Calculated properties

Ba15NaSn8Te24 [P1]; HSEsol; computed energy gap: 0.00 eV